{"formula": "bare tetragonal SrTiO3(001), TiO2-ended", "case": "ordered monolayer of the alcohol C4H10O (R-OH → RO* + H*, R = butyl, H* on a surface anion)", "xc": "rev-vdW-DF2", "remark": "not checked against measurements; a small difference, which magnifies errors; at one density or more, protons moved, so the layer isn't quite the equation's product", "reaction energy per added molecule (on going from 3.30 to 4.95 per nm², negative if favourable) [eV]": -1.3}
{"formula": "clean (1-102) facet of α-phase Al2O3", "case": "ordered monolayer of the carboxylic acid C13H26O2 (R-COOH → RCOO* + H*, R = dodecyl, H* on a surface anion)", "xc": "rev-vdW-DF2", "remark": "not checked against measurements; a small difference, which magnifies errors", "reaction energy per added molecule (on going from 2.74 to 4.11 per nm², negative if favourable) [eV]": -4.2}
{"formula": "uncoated rutile-phase SnO2(110)", "case": "ordered monolayer of the phosphonic acid C10H6F17O3P (R-PO(OH)2 → RPO3H* + H*, R = 1H,1H,2H,2H-perfluorodecyl, H* on a surface anion)", "xc": "rev-vdW-DF2", "remark": "not checked against measurements; sensitive to the slab's thickness; a small difference, which magnifies errors; at one density or more, protons moved, so the layer isn't quite the equation's product", "reaction energy per added molecule (on going from 1.86 to 2.33 per nm², negative if favourable) [eV]": -4.2}
{"formula": "bare WC(0001), ending in W", "case": "ordered monolayer of the carboxylic acid C11H5F17O2 (R-COOH → RCOO* + ½ H2, R = 1H,1H,2H,2H-perfluorodecyl)", "xc": "r2SCAN+rVV10 on rev-vdW-DF2 geometries", "remark": "not checked against measurements; a small difference, which magnifies errors; at one density or more, a carboxylate has bent over, and binds through its carbon too", "reaction energy per added molecule (on going from 2.28 to 2.73 per nm², negative if favourable) [eV]": -3.3, "reaction energy per added molecule (on going from 2.73 to 3.42 per nm², negative if favourable) [eV]": -2.5}
{"formula": "uncoated rutile-phase TiO2(110)", "case": "ordered monolayer of the carboxylic acid C13H23F3O2 (R-COOH → RCOO* + H*, R = 12,12,12-trifluorododecyl, H* on a surface anion)", "xc": "optB88-vdW on rev-vdW-DF2 geometries", "remark": "not checked against measurements; sensitive to the slab's thickness; a small difference, which magnifies errors; at one density or more, not every molecule is bonded to the surface; at one density or more, protons moved, so the layer isn't quite the equation's product", "reaction energy per added molecule (on going from 3.49 to 3.92 per nm², negative if favourable) [eV]": -1.6}
{"formula": "bare W(110) surface", "case": "ordered monolayer of the carboxylic acid C8H8O2 (R-COOH → RCOO* + ½ H2, R = benzyl)", "xc": "optB88-vdW on rev-vdW-DF2 geometries", "remark": "not checked against measurements; a small difference, which magnifies errors", "reaction energy per added molecule (on going from 3.54 to 4.04 per nm², negative if favourable) [eV]": -2.4}
{"formula": "bare β-Mo2N-type tetragonal W2N(001)", "case": "ordered monolayer of the thiol C4H10S (R-SH → RS* + ½ H2, R = butyl)", "xc": "BEEF-vdW on rev-vdW-DF2 geometries", "remark": "not checked against measurements; the uncoated surface has a lower, rebuilt form; a small difference, which magnifies errors", "reaction energy per added molecule (on going from 3.64 to 5.46 per nm², negative if favourable) [eV]": -2.0}
{"formula": "clean (100) facet of MgO", "case": "ordered monolayer of the amine C12H27N (R-NH2 → RNH2*, R = dodecyl)", "xc": "optB88-vdW on rev-vdW-DF2 geometries", "remark": "not checked against measurements; a small difference, which magnifies errors", "reaction energy per added molecule (on going from 3.25 to 3.79 per nm², negative if favourable) [eV]": -2.3, "reaction energy per added molecule (on going from 3.79 to 4.55 per nm², negative if favourable) [eV]": -2.1}
{"formula": "hydroxylated wurtzite ZnO(0001), with 5.6 bridging OH per nm²", "case": "ordered monolayer of the aminosilane C14H16F17NSi (O-H* + R-SiMe2(NMe2) → O-SiMe2R* + HNMe2, R = 1H,1H,2H,2H-perfluorodecyl)", "xc": "r2SCAN+rVV10 on rev-vdW-DF2 geometries", "remark": "not checked against measurements; the polar slab has an unscreened field; a small difference, which magnifies errors", "reaction energy per added molecule (on going from 2.22 to 2.77 per nm², negative if favourable) [eV]": -2.0}
{"formula": "clean (100) facet of ZrN", "case": "ordered monolayer of the phosphonic acid C4H11O3P (R-PO(OH)2 → RPO3H* + ½ H2, R = butyl)", "xc": "rev-vdW-DF2", "remark": "not checked against measurements; a small difference, which magnifies errors", "reaction energy per added molecule (on going from 3.18 to 3.82 per nm², negative if favourable) [eV]": -3.9, "reaction energy per added molecule (on going from 3.82 to 4.77 per nm², negative if favourable) [eV]": -4.2}
{"formula": "bare CoSi2(111), ending in a Si-Co-Si trilayer", "case": "ordered monolayer of the phosphonic acid C18H39O3P (R-PO(OH)2 → RPO3H* + ½ H2, R = octadecyl)", "xc": "rev-vdW-DF2", "remark": "not checked against measurements; a small difference, which magnifies errors; at one density or more, a proton has passed between the heads, so the equation gives their average form; at one density or more, includes a rearrangement of the surface", "reaction energy per added molecule (on going from 3.28 to 4.10 per nm², negative if favourable) [eV]": -4.1}
{"formula": "clean (10-10) facet of GaN", "case": "ordered monolayer of the amine C8H19N (R-NH2 → RNH2*, R = octyl)", "xc": "optB88-vdW on rev-vdW-DF2 geometries", "remark": "not checked against measurements; a small difference, which magnifies errors; at one density or more, protons moved, so the layer isn't quite the equation's product", "reaction energy per added molecule (on going from 2.43 to 3.04 per nm², negative if favourable) [eV]": -4.1, "reaction energy per added molecule (on going from 3.04 to 4.06 per nm², negative if favourable) [eV]": -2.2}
{"formula": "bare Al(111) surface", "case": "ordered monolayer of the phosphonic acid C11H26NO3P (R-PO(OH)2 → RPO3H* + ½ H2, R = 11-aminoundecyl)", "xc": "optB88-vdW on rev-vdW-DF2 geometries", "remark": "not checked against measurements; a thicker slab binds a little more weakly; a small difference, which magnifies errors", "reaction energy per added molecule (on going from 3.63 to 4.15 per nm², negative if favourable) [eV]": -4.0, "reaction energy per added molecule (on going from 4.15 to 4.84 per nm², negative if favourable) [eV]": -3.6}
{"formula": "clean (110) facet of NiAl", "case": "ordered monolayer of the phosphonic acid C12H27O3P (R-PO(OH)2 → RPO3* + H2, R = dodecyl)", "xc": "BEEF-vdW on rev-vdW-DF2 geometries", "remark": "not checked against measurements; a small difference, which magnifies errors; at one density or more, the molecules pull a cation off the surface, and may etch it", "reaction energy per added molecule (on going from 3.46 to 4.33 per nm², negative if favourable) [eV]": -0.1}
{"formula": "bare Re(0001) surface", "case": "ordered monolayer of the amine C12H27N (R-NH2 → RNH2*, R = dodecyl)", "xc": "BEEF-vdW on rev-vdW-DF2 geometries", "remark": "not checked against measurements; a small difference, which magnifies errors", "reaction energy per added molecule (on going from 3.81 to 4.36 per nm², negative if favourable) [eV]": -1.0, "reaction energy per added molecule (on going from 4.36 to 5.08 per nm², negative if favourable) [eV]": -0.2}
{"formula": "bare Ta(110) surface", "case": "ordered monolayer of the phosphonic acid C11H26NO3P (R-PO(OH)2 → RPO3H* + ½ H2, R = 11-aminoundecyl)", "xc": "r2SCAN+rVV10 on rev-vdW-DF2 geometries", "remark": "not checked against measurements; a small difference, which magnifies errors", "reaction energy per added molecule (on going from 3.72 to 4.35 per nm², negative if favourable) [eV]": -3.7, "reaction energy per added molecule (on going from 4.35 to 5.21 per nm², negative if favourable) [eV]": -4.3}
{"formula": "bare monoclinic WO3(001) substrate", "case": "ordered monolayer of the carboxylic acid C12H25NO2 (R-COOH → RCOO* + H*, R = 11-aminoundecyl, H* on a surface anion)", "xc": "r2SCAN+rVV10 on rev-vdW-DF2 geometries", "remark": "not checked against measurements; a small difference, which magnifies errors; at one density or more, protons moved, so the layer isn't quite the equation's product", "reaction energy per added molecule (on going from 1.84 to 3.69 per nm², negative if favourable) [eV]": -2.4}
{"formula": "bare TiN(100)", "case": "ordered monolayer of C6H6O (R-OH → RO* + ½ H2, R = phenyl)", "xc": "r2SCAN+rVV10 on rev-vdW-DF2 geometries", "remark": "not checked against measurements; a small difference, which magnifies errors; at one density or more, a ring has leant over, and binds through its carbons", "reaction energy per added molecule (on going from 3.20 to 3.74 per nm², negative if favourable) [eV]": -0.4}
{"formula": "clean (110) facet of RuAl", "case": "ordered monolayer of the alkyne C20H38 (R-C≡CH → RCC* + ½ H2, R = octadecyl)", "xc": "r2SCAN+rVV10 on rev-vdW-DF2 geometries", "remark": "not checked against measurements; r2SCAN+rVV10's magnetism here may be an artefact; a small difference, which magnifies errors", "reaction energy per added molecule (on going from 3.19 to 3.99 per nm², negative if favourable) [eV]": -4.4, "reaction energy per added molecule (on going from 3.99 to 5.32 per nm², negative if favourable) [eV]": -3.1}
{"formula": "bare Ni(111)", "case": "ordered monolayer of the phosphonic acid C2H7O3P (R-PO(OH)2 → RPO3H* + ½ H2, R = ethyl)", "xc": "rev-vdW-DF2", "remark": "not checked against measurements; a small difference, which magnifies errors", "reaction energy per added molecule (on going from 3.21 to 3.85 per nm², negative if favourable) [eV]": -1.3, "reaction energy per added molecule (on going from 3.85 to 4.81 per nm², negative if favourable) [eV]": -1.9}
{"formula": "bare AlN(10-10)", "case": "ordered monolayer of the phosphonic acid C11H23O3P (R-PO(OH)2 → RPO3H* + H*, R = undec-10-enyl, H* on a surface anion)", "xc": "r2SCAN+rVV10 on rev-vdW-DF2 geometries", "remark": "not checked against measurements; a small difference, which magnifies errors; at one density or more, protons moved, so the layer isn't quite the equation's product; at one density or more, the molecules pull a cation off the surface, and may etch it", "reaction energy per added molecule (on going from 3.24 to 4.32 per nm², negative if favourable) [eV]": -4.1}
{"formula": "bare Ti(0001) surface", "case": "ordered monolayer of the thiol C10H5F17S (R-SH → RS* + ½ H2, R = 1H,1H,2H,2H-perfluorodecyl)", "xc": "BEEF-vdW on rev-vdW-DF2 geometries", "remark": "not checked against measurements; r2SCAN+rVV10's magnetism here may be an artefact; a small difference, which magnifies errors; at one density or more, without spin, though the layer may be magnetic", "reaction energy per added molecule (on going from 2.25 to 2.69 per nm², negative if favourable) [eV]": -3.2, "reaction energy per added molecule (on going from 2.69 to 3.37 per nm², negative if favourable) [eV]": -1.9}
{"formula": "bare Rh(111)", "case": "ordered monolayer of the phosphonic acid C10H6F17O3P (R-PO(OH)2 → RPO3H* + ½ H2, R = 1H,1H,2H,2H-perfluorodecyl)", "xc": "rev-vdW-DF2", "remark": "not checked against measurements; a small difference, which magnifies errors", "reaction energy per added molecule (on going from 2.30 to 2.68 per nm², negative if favourable) [eV]": -2.9, "reaction energy per added molecule (on going from 2.68 to 3.22 per nm², negative if favourable) [eV]": -2.4}
{"formula": "clean Ta-terminated θ-TaN(0001)", "case": "ordered monolayer of the thiol C12H26S (R-SH → RS* + ½ H2, R = dodecyl)", "xc": "optB88-vdW on rev-vdW-DF2 geometries", "remark": "not checked against measurements; the uncoated surface has a lower, rebuilt form; a small difference, which magnifies errors", "reaction energy per added molecule (on going from 3.84 to 4.48 per nm², negative if favourable) [eV]": -4.4, "reaction energy per added molecule (on going from 4.48 to 5.38 per nm², negative if favourable) [eV]": -2.3}
{"formula": "bare Pt(111) surface", "case": "ordered monolayer of the sulfonic acid C4H10O3S (R-SO3H → RSO3* + ½ H2, R = butyl)", "xc": "rev-vdW-DF2", "remark": "not checked against measurements; a small difference, which magnifies errors; at one density or more, includes a rearrangement of the surface", "reaction energy per added molecule (on going from 3.75 to 4.28 per nm², negative if favourable) [eV]": -1.2, "reaction energy per added molecule (on going from 4.28 to 5.00 per nm², negative if favourable) [eV]": 0.0}
{"formula": "bare Au(111) surface", "case": "ordered monolayer of the phosphonic acid C6H2F5O3P (R-PO(OH)2 → RPO3H* + ½ H2, R = pentafluorophenyl)", "xc": "rev-vdW-DF2", "remark": "not checked against measurements; without the herringbone reconstruction; a small difference, which magnifies errors", "reaction energy per added molecule (on going from 2.75 to 3.43 per nm², negative if favourable) [eV]": -1.2, "reaction energy per added molecule (on going from 3.43 to 3.92 per nm², negative if favourable) [eV]": -1.2}
{"formula": "bare Ag(111) surface", "case": "ordered monolayer of the sulfonic acid C12H26O3S (R-SO3H → RSO3* + ½ H2, R = dodecyl)", "xc": "rev-vdW-DF2", "remark": "not checked against measurements; a small difference, which magnifies errors", "reaction energy per added molecule (on going from 3.47 to 3.97 per nm², negative if favourable) [eV]": -1.9, "reaction energy per added molecule (on going from 3.97 to 4.63 per nm², negative if favourable) [eV]": -1.8}
{"formula": "bare Ir(111) surface", "case": "ordered monolayer of the carboxylic acid C12H24O2 (R-COOH → RCOO* + ½ H2, R = undecyl)", "xc": "r2SCAN+rVV10 on rev-vdW-DF2 geometries", "remark": "not checked against measurements; a thicker slab probably binds a little more strongly; a small difference, which magnifies errors", "reaction energy per added molecule (on going from 3.93 to 4.49 per nm², negative if favourable) [eV]": -2.4, "reaction energy per added molecule (on going from 4.49 to 5.24 per nm², negative if favourable) [eV]": -0.7}
{"formula": "clean β-Mo2N (001) surface", "case": "ordered monolayer of the carboxylic acid C5H10O2 (R-COOH → RCOO* + ½ H2, R = butyl)", "xc": "optB88-vdW on rev-vdW-DF2 geometries", "remark": "not checked against measurements; r2SCAN+rVV10's magnetism here may be an artefact; the uncoated surface has a lower, rebuilt form; a small difference, which magnifies errors", "reaction energy per added molecule (on going from 3.69 to 5.54 per nm², negative if favourable) [eV]": -2.9}
{"formula": "bare β-Ga2O3(010)", "case": "ordered monolayer of the amine C12H27N (R-NH2 → RNH2*, R = dodecyl)", "xc": "BEEF-vdW on rev-vdW-DF2 geometries", "remark": "not checked against measurements; the uncoated surface has a lower, rebuilt form; a small difference, which magnifies errors; at one density or more, includes a rearrangement of the surface", "reaction energy per added molecule (on going from 1.46 to 2.91 per nm², negative if favourable) [eV]": -2.0, "reaction energy per added molecule (on going from 2.91 to 4.37 per nm², negative if favourable) [eV]": -1.7}